{"formula": "CuAu-I ordered In₀.₅Ga₀.₅As", "case": "Ir_Ga, alloy with ordered site occupancies, energetically preferred defect structure taken separately for each charge", "xc": "r²SCAN", "remark": "not checked against measurements", "relaxation volume ΔV_rel of the +1 charge state, Fermi energy at the valence band edge [Å3]": -1.8, "relaxation volume ΔV_rel of the +1 charge state, Fermi energy at the conduction band edge [Å3]": 13.6, "dE_f/dε_∥ ((001) biaxial strain, tension positive, charge state +1, EF = E_VBM) [meV/%]": -52, "min ∂E_form/∂ε for uniaxial stress along tetragonal [100], tension positive, minimum taken over orientations, charge state q = +1, εF = VBM [meV/%]": -56, "upper limit over orientations of the formation energy vs. tensile strain slope, [100] uniaxial stress in the tetragonal setting, charge +1, Fermi energy at the valence band edge [meV/%]": 4}
{"formula": "IrSi", "sg": "Pnma", "case": "bound F–vacancy pair, with the vacancy on the Ir site,, F coordinated by 1 Si and 1 Ir", "xc": "r²SCAN", "remark": "rough, from a coarse k-mesh", "relaxation volume ΔV_rel [Å3]": 2.8}
{"formula": "rhombohedral LaAlO₃", "sg": "R-3c", "case": "Ruᵢ, in the lowest-energy configuration along its migration path", "xc": "GGA-PBEsol", "remark": "rough, as the host's stress is far from linear; a rival form or path lies close; depends on the cell's size; not checked against measurements", "relaxation volume ΔV_rel of the +1 charge state, Fermi energy at the valence band edge [Å3]": 20.1, "relaxation volume ΔV_rel of the +1 charge state, Fermi energy at the conduction band edge [Å3]": 18.9}
{"formula": "alpha-Al₂O₃", "case": "Si_Al–Zr_Al center, most stable geometry for each charge state", "xc": "r²SCAN", "remark": "not checked against measurements", "relaxation volume ΔV_rel of the -2 charge state, Fermi energy at the valence band edge [Å3]": 26.9, "relaxation volume ΔV_rel of the -2 charge state, Fermi energy at the conduction band edge [Å3]": 11.0, "dE_f/dε_∥ ((001) biaxial strain, tension positive, charge state -2, EF = E_VBM) [meV/%]": -1080, "strain derivative of the defect formation energy under uniaxial tension along [100], charge state -2, Fermi level at the VBM [meV/%]": -381}
{"formula": "diamond-cubic Ge", "sg": "Fd-3m", "case": "vacancy of Ge next to interstitial F, in its lowest form at each charge", "xc": "r²SCAN", "V_rel (q = 0) [Å3]": -3.1, "biaxial strain coefficient of the defect formation energy ((001) plane, tensile positive), lowest value over all orientations, charge state 0 [meV/%]": -16, "(dE_f/dε_∥)_max over orientations, (001) biaxial strain, tension positive, q = 0 [meV/%]": 87, "strain derivative of the defect formation energy for uniaxial stress along [110] (tensile strain positive), charge state 0, minimum over defect orientations [meV/%]": -37, "strain derivative of the defect formation energy for uniaxial stress along [110] (tensile strain positive), charge state 0, maximum over defect orientations [meV/%]": 123}
{"formula": "cubic BAs", "sg": "F-43m", "case": "vanadium (V, which isn't a vacancy) on B's site, in its lowest form at each charge", "xc": "DD-r2SCAN", "remark": "not checked against measurements", "V_rel (q = 0) [Å3]": 17.9, "strain derivative of the formation energy in charge state 0 under tensile biaxial strain in the (001) plane [meV/%]": -250, "∂E_form/∂ε for [110] uniaxial loading with free lateral relaxation, tensile strain positive, charge 0 [meV/%]": -123}
{"formula": "Si", "case": "Pt_Si–Oᵢ center, most stable geometry for each charge state", "xc": "r²SCAN", "relaxation volume ΔV_rel of the +1 charge state, Fermi energy at the valence band edge [Å3]": 10.9, "relaxation volume ΔV_rel of the +1 charge state, Fermi energy at the conduction band edge [Å3]": 8.1, "minimum dE_f/dε over defect orientations for biaxial tensile strain in the (001) plane, q = +1, EF at the VBM [meV/%]": -114, "largest (most positive) strain derivative of the formation energy among defect orientations, (001) biaxial tension, charge state +1, Fermi level at the valence band maximum [meV/%]": -21, "strain sensitivity of the defect formation energy under [110] uniaxial tensile stress, signed minimum over orientations (q = +1, Fermi level at VBM) [meV/%]": -117, "strain coefficient of the formation energy (tension positive) for uniaxial loading along [110] with free lateral relaxation, most positive over orientations, charge +1, Fermi level at EV [meV/%]": 44}
{"formula": "rutile SnO₂", "case": "Co_Sn, most stable geometry for each charge state", "xc": "DD-r2SCAN", "remark": "the spin is unsure; not checked against measurements", "relaxation volume ΔV_rel of the +1 charge state, Fermi energy at the valence band edge [Å3]": -9.9, "relaxation volume ΔV_rel of the +1 charge state, Fermi energy at the conduction band edge [Å3]": -1.3}
{"formula": "C", "sg": "Fd-3m", "case": "B_C–O_C center, most stable geometry for each charge state", "xc": "DD-r2SCAN", "remark": "the spin is unsure", "relaxation volume ΔV_rel of the -1 charge state, Fermi energy at the valence band edge [Å3]": 5.6, "relaxation volume ΔV_rel of the -1 charge state, Fermi energy at the conduction band edge [Å3]": 4.7, "minimum dE_f/dε over defect orientations for biaxial tensile strain in the (001) plane, q = -1, EF at the VBM [meV/%]": -335, "largest (most positive) strain derivative of the formation energy among defect orientations, (001) biaxial tension, charge state -1, Fermi level at the valence band maximum [meV/%]": -205, "strain sensitivity of the defect formation energy under [110] uniaxial tensile stress, signed minimum over orientations (q = -1, Fermi level at VBM) [meV/%]": -209, "strain coefficient of the formation energy (tension positive) for uniaxial loading along [110] with free lateral relaxation, most positive over orientations, charge -1, Fermi level at EV [meV/%]": 6}
{"formula": "zircon-type ZrSiO₄", "case": "P_Si–V_O center, most stable geometry for each charge state", "xc": "r²SCAN", "remark": "the spin is unsure; not checked against measurements", "relaxation volume ΔV_rel of the -1 charge state, Fermi energy at the valence band edge [Å3]": -1.4, "relaxation volume ΔV_rel of the -1 charge state, Fermi energy at the conduction band edge [Å3]": -5.8, "dE_f/dε_∥ ((001) biaxial strain, tension positive, charge state -1, EF = E_VBM) [meV/%]": 65, "strain sensitivity of the defect formation energy under [100] uniaxial tensile stress, signed minimum over orientations (q = -1, Fermi level at VBM) [meV/%]": 12, "strain coefficient of the formation energy (tension positive) for uniaxial loading along [100] with free lateral relaxation, most positive over orientations, charge -1, Fermi level at EV [meV/%]": 50}
{"formula": "RuSi", "sg": "Pm-3m", "case": "interstitial Ar diffusion, stable configuration: substitutional Ar plus the Si it ejects, evaluated at the highest-energy saddle for three-dimensional diffusion, 2 Si and 4 Ru around Ar, host Si shifted out of lattice positions", "xc": "r²SCAN", "remark": "rough, from a coarse k-mesh", "relaxation volume ΔV_rel [Å3]": 34.1}
{"formula": "GaAs", "case": "Na_Ga, most stable geometry for each charge state", "xc": "r²SCAN", "remark": "the spin is unsure", "V_rel (q = 0) [Å3]": 13.7, "biaxial strain coefficient of the defect formation energy ((001) plane, tensile positive), lowest value over all orientations, charge state 0 [meV/%]": -97, "(dE_f/dε_∥)_max over orientations, (001) biaxial strain, tension positive, q = 0 [meV/%]": -58, "strain derivative of the defect formation energy for uniaxial stress along [110] (tensile strain positive), charge state 0, minimum over defect orientations [meV/%]": -62, "strain derivative of the defect formation energy for uniaxial stress along [110] (tensile strain positive), charge state 0, maximum over defect orientations [meV/%]": -29}
{"formula": "ordered Hf₀.₅Zr₀.₅O₂", "sg": "Pc", "case": "Al_Hf–Ta_Hf center, alloy with ordered site occupancies, energetically preferred defect structure taken separately for each charge", "xc": "r²SCAN", "remark": "not checked against measurements", "relaxation volume ΔV_rel of the +1 charge state, Fermi energy at the valence band edge [Å3]": -6.0, "relaxation volume ΔV_rel of the +1 charge state, Fermi energy at the conduction band edge [Å3]": -3.9}
{"formula": "monoclinic HfO2", "sg": "P21/c", "case": "F on O's site next to Lu on Hf's site, in its lowest form at each charge", "xc": "HSEsol", "remark": "not checked against measurements", "V_rel (q = 0) [Å3]": 4.8, "strain derivative of the formation energy in charge state 0 under tensile biaxial strain in the (001) plane [meV/%]": -79, "∂E_form/∂ε for [100] uniaxial loading with free lateral relaxation, tensile strain positive, charge 0 [meV/%]": -35}
{"formula": "wurtzite GaN", "sg": "P63mc", "case": "F on N's site next to a vacancy of Ga, in its lowest form at each charge", "xc": "r²SCAN", "remark": "not checked against measurements", "relaxation volume ΔV_rel of the -1 charge state, Fermi energy at the valence band edge [Å3]": 4.1, "relaxation volume ΔV_rel of the -1 charge state, Fermi energy at the conduction band edge [Å3]": -1.7, "dE_f/dε_∥ ((001) biaxial strain, tension positive, charge state -1, EF = E_VBM) [meV/%]": -60, "strain sensitivity of the defect formation energy under [100] uniaxial tensile stress, signed minimum over orientations (q = -1, Fermi level at VBM) [meV/%]": -21, "strain coefficient of the formation energy (tension positive) for uniaxial loading along [100] with free lateral relaxation, most positive over orientations, charge -1, Fermi level at EV [meV/%]": -20}
{"formula": "Au", "sg": "Fm-3m", "case": "Ca_Au at the (111) CTB", "xc": "r2SCAN (VASP)", "relaxation volume Ω_rel in the bulk-like region distant from the fault [Å3]": 7.3}
{"formula": "AlN", "case": "C_N–C_N center, most stable geometry for each charge state", "xc": "HSE", "remark": "not checked against measurements", "relaxation volume ΔV_rel of the -1 charge state, Fermi energy at the valence band edge [Å3]": 7.8, "relaxation volume ΔV_rel of the -1 charge state, Fermi energy at the conduction band edge [Å3]": 0.8, "dE_f/dε_∥ ((001) biaxial strain, tension positive, charge state -1, EF = E_VBM) [meV/%]": -316, "strain sensitivity of the defect formation energy under [100] uniaxial tensile stress, signed minimum over orientations (q = -1, Fermi level at VBM) [meV/%]": -119, "strain coefficient of the formation energy (tension positive) for uniaxial loading along [100] with free lateral relaxation, most positive over orientations, charge -1, Fermi level at EV [meV/%]": -109}
{"formula": "β-Ga₂O₃", "case": "Li_Ga–Ti_Ga center, most stable geometry for each charge state", "xc": "DD-r2SCAN", "remark": "not checked against measurements", "V_rel (q = 0) [Å3]": 2.9}
{"formula": "Ag", "sg": "Fm-3m", "case": "Be on Ag's site", "xc": "r²SCAN", "remark": "the same calculation in PBEsol missed its lab check", "relaxation volume ΔV_rel [Å3]": -7.1, "slope of the defect formation energy versus biaxial strain in the (111) plane (tensile positive) [meV/%]": 50, "formation energy change per unit tensile strain under [100] uniaxial stress [meV/%]": 7}
{"formula": "cubic Y2O3", "sg": "Ia-3", "case": "Ge on Y's site next to Zr on Y's site, in its lowest form at each charge", "xc": "r²SCAN", "remark": "not checked against measurements", "V_rel (q = 0) [Å3]": -3.2, "biaxial strain coefficient of the defect formation energy ((001) plane, tensile positive), lowest value over all orientations, charge state 0 [meV/%]": -28, "(dE_f/dε_∥)_max over orientations, (001) biaxial strain, tension positive, q = 0 [meV/%]": 72, "strain derivative of the defect formation energy for uniaxial stress along [110] (tensile strain positive), charge state 0, minimum over defect orientations [meV/%]": -20, "strain derivative of the defect formation energy for uniaxial stress along [110] (tensile strain positive), charge state 0, maximum over defect orientations [meV/%]": 62}
{"formula": "Ta", "sg": "Im-3m", "case": "Nb_Ta–V_Ta center, in the lowest-energy configuration along its migration path", "xc": "RPBE", "remark": "a rival form or path lies close; the same calculation in PBEsol missed its lab check", "relaxation volume ΔV_rel [Å3]": -8.3}
{"formula": "m-ZrO₂", "case": "Sc_Zr–Si_Zr center, most stable geometry for each charge state", "xc": "r²SCAN", "remark": "not checked against measurements", "relaxation volume ΔV_rel of the -1 charge state, Fermi energy at the valence band edge [Å3]": 3.1, "relaxation volume ΔV_rel of the -1 charge state, Fermi energy at the conduction band edge [Å3]": 3.0, "dE_f/dε_∥ ((001) biaxial strain, tension positive, charge state -1, EF = E_VBM) [meV/%]": 129, "strain derivative of the defect formation energy under uniaxial tension along [100], charge state -1, Fermi level at the VBM [meV/%]": -19}
{"formula": "4H-SiC", "sg": "P63mc", "case": "B on C's site next to vanadium (V, which isn't a vacancy) on Si's site, in its lowest form at each charge", "xc": "r²SCAN", "remark": "not checked against measurements", "V_rel (q = 0) [Å3]": 6.2, "strain derivative of the formation energy in charge state 0 under tensile biaxial strain in the (001) plane [meV/%]": -235, "∂E_form/∂ε for [100] uniaxial loading with free lateral relaxation, tensile strain positive, charge 0 [meV/%]": -94}
{"formula": "face-centered cubic Co", "case": "Hf_Co", "xc": "GGA-PBEsol", "remark": "the same calculation in RPBE missed its lab check", "relaxation volume ΔV_rel [Å3]": 8.0, "slope of the defect formation energy versus biaxial strain in the (111) plane (tensile positive) [meV/%]": -174, "formation energy change per unit tensile strain under [100] uniaxial stress [meV/%]": -32}
{"formula": "alpha-quartz GeO₂", "case": "Feᵢ, in the lowest-energy configuration along its migration path", "xc": "r²SCAN", "remark": "a rival form or path lies close; not checked against measurements", "relaxation volume ΔV_rel of the +2 charge state, Fermi energy at the valence band edge [Å3]": 3.3, "relaxation volume ΔV_rel of the +2 charge state, Fermi energy at the conduction band edge [Å3]": 16.7}
{"formula": "MgO", "case": "F_O–Sc_Mg center, most stable geometry for each charge state", "xc": "DD-r2SCAN", "remark": "the pair may not be bound; not checked against measurements", "relaxation volume ΔV_rel of the +2 charge state, Fermi energy at the valence band edge [Å3]": 8.2, "relaxation volume ΔV_rel of the +2 charge state, Fermi energy at the conduction band edge [Å3]": 28.9, "dE_f/dε_∥ ((001) biaxial strain, tension positive, charge state +2, EF = E_VBM) [meV/%]": -129, "strain derivative of the defect formation energy under uniaxial tension along [110], charge state +2, Fermi level at the VBM [meV/%]": -61}
{"formula": "wurtzite BeO", "case": "Wᵢ, in the lowest-energy configuration along its migration path", "xc": "DD-r2SCAN", "remark": "a rival form or path lies close; not checked against measurements", "relaxation volume ΔV_rel of the +2 charge state, Fermi energy at the valence band edge [Å3]": 21.9, "relaxation volume ΔV_rel of the +2 charge state, Fermi energy at the conduction band edge [Å3]": 38.2}
{"formula": "Ni", "sg": "Fm-3m", "case": "interstitial P, ferromagnetic, most stable site, P next to 6 Ni", "xc": "RPBE", "remark": "rough, from a coarse k-mesh", "relaxation volume ΔV_rel [Å3]": 18.8}
{"formula": "Ni₂Al₃", "sg": "P-3m1", "case": "N at a vacancy of Ni near Ni on Al's site, substituting one 2d Al atom", "xc": "r²SCAN", "remark": "another form has nearly the same energy", "relaxation volume in a 180-site supercell [Å3]": -3.5, "d_min(defect–Ni) [angstrom]": 1.81, "Bader charge on the N point-defect atom [e]": -2.04}
{"formula": "fluorite CaF₂", "case": "Na_Ca–Na_Ca center, most stable geometry for each charge state", "xc": "DD-r2SCAN", "remark": "not checked against measurements", "relaxation volume ΔV_rel of the -1 charge state, Fermi energy at the valence band edge [Å3]": 3.0, "relaxation volume ΔV_rel of the -1 charge state, Fermi energy at the conduction band edge [Å3]": -8.3}
{"formula": "GaP", "case": "Sb_Ga, most stable geometry for each charge state", "xc": "r²SCAN", "remark": "not checked against measurements", "relaxation volume ΔV_rel of the +2 charge state, Fermi energy at the valence band edge [Å3]": 14.3, "relaxation volume ΔV_rel of the +2 charge state, Fermi energy at the conduction band edge [Å3]": 8.2, "dE_f/dε_∥ ((001) biaxial strain, tension positive, charge state +2, EF = E_VBM) [meV/%]": -90, "strain derivative of the defect formation energy under uniaxial tension along [110], charge state +2, Fermi level at the VBM [meV/%]": -44}
{"formula": "alpha-quartz SiO2", "sg": "P3221", "case": "Al on Si's site next to interstitial Li, in its lowest form at each charge", "xc": "r²SCAN", "remark": "not checked against measurements", "V_rel (q = 0) [Å3]": 15.1, "strain derivative of the formation energy in charge state 0 under tensile biaxial strain in the (001) plane [meV/%]": -79, "strain derivative of the defect formation energy for uniaxial stress along [100] (tensile strain positive), charge state 0, minimum over defect orientations [meV/%]": -43, "strain derivative of the defect formation energy for uniaxial stress along [100] (tensile strain positive), charge state 0, maximum over defect orientations [meV/%]": -12}